* amorphous SiO2 with 4.1 OH per nm², etch step (*O)2Si(OH)2 + H2O(g) → (*O)Si(OH)3 + *OH (H2O breaking the Si-O back bond; once the site has reacted with 1 H2O), at the Si that starts bonded to O at 1.61, O at 1.63, O at 1.63 and O at 1.63 Å, whose 1.63 Å bond breaks, 1.45 nm² cell: HSE06-D3(BJ)//r²SCAN+rVV10 with a ωB97M-V cluster correction (remark: not checked against measurements; one patch of a glass that a learned potential made; one site of one small amorphous model; the surface is metastable, as it has a lower form) E_ads of the reactant (negative if bound) -0.72 eV, E(product) − E(separated reactants) -0.18 eV
* amorphous WO3 with 4.1 OH per nm² (a model of tungsten's native oxide), reaction O-[C3H9Si]* + Hf(NMe2)4 → O-Hf(NMe2)3* + [C3H9Si]NMe2 (Hf(NMe2)4 = tetrakis(dimethylamido)hafnium) at a full inhibitor layer of (dimethylamino)trimethylsilane (bound by SiMe3(NMe2) + H* → SiC3H9* + C2H7N; 2.7 per nm²), less one molecule per cell,, 1.46 nm² cell, gas at 10 Pa: transition-state theory on optB88-vdW//r²SCAN+rVV10 (remark: not checked against measurements; from a constrained structure, not a true saddle; one patch of a glass that a learned potential made; the constraint may raise the top; with estimated vibrations) log10(k/s⁻¹) from the adsorbed state at 250 °C -15.5
* amorphous 3:2:1 indium-gallium-zinc oxide, O atom (bonded to 2 In and 1 Ga at 1.89 to 2.18 Å), defect-free, melt-quenched sample 1: LAK on r²SCAN geometries (remark: such values missed their lab check; a learned potential made the glass) ¹⁷O QCC (C_Q) -2.73 MHz
* amorphous SiO2 on amorphous InGaZnO4 (model 2), Si atom (bonded to 3 O at 1.62 to 1.64 Å and 1 In at 2.65 Å; 1.3 Å from the defect's centre; 1.2 Å into the amorphous SiO2 from the interface) at an O vacancy (charge 0; 0.4 Å into the amorphous SiO2 from the interface) in a stack: PBEsol ΔSCF on HSE06 geometries (remark: atoms' shifts narrowly missed their lab check; one small model of the interface; includes a wider rearrangement of the stack; the frozen core made Si's shifts 12% too large in test molecules) Si 2p core-electron binding energy shift (ΔCEBE), zeroed at the interior average of the amorphous SiO2 film without the defect -0.98 eV, initial-state part of ΔEB(Si 2p) w.r.t. the mean EB of interior sites in amorphous SiO2 with the defect absent -0.01 eV, screening contribution to the Si 2p binding-energy shift with respect to the average inside the a-SiO2 without the defect -0.97 eV
* the reaction cyclo[CH(SiI)CHCHCHCH]* → (Cp)* + SiI* on Si-terminated hexagonal MoSi2(10-11): harmonic transition-state theory on rev-vdW-DF2 (remark: this method missed its lab check on barriers; the surface itself rearranges) log10 of the forward rate constant in s⁻¹ at 200 °C 3.3, log10 of the forward rate constant in s⁻¹ at 300 °C 5.1, log10 of the forward rate constant in s⁻¹ at 400 °C 6.3, log10 kb (s⁻¹ per site, unit coverages) at 300 °C 7.7
* amorphous InGaZnO4 generated with a cooling rate of 3 K/ps, O atom (bonded to 1 In and 2 Ga; 3.73 Å from the defect) at interstitial H (charge +1; as a hydroxyl; nearest metals Zn at 2.4 Å, Zn at 2.5 Å, In at 2.6 Å, In at 2.8 Å and Ga at 3.3 Å): HSE06 on r²SCAN geometries (remark: such values missed their lab check; a learned potential made the glass) ¹⁷O QCC (C_Q) 6.25 MHz
* wurtzite AlN co-doped with B (16.7% of cation sites) and Y (16.7% of cation sites), fully relaxed, single Al32B8Y8N48 SQS: HSE06 on r²SCAN+rVV10 geometries (remark: this method missed its lab check) theoretical band-gap energy (counting any defect levels) 3.48 eV
* reaction [CH3][N]1[Si]2[N]([CH3])[C]12[CH3]* → cyclo[C(CH3)(NCH3)N(CH3)Si]* on Ru(10-11): rev-vdW-DF2 (remark: this method missed its lab check; a bond is so stretched that an adsorbate may be little more than its pieces; further bonds break past the saddle) forward barrier Ea,fwd, referenced to the adsorbed reactant 0.29 eV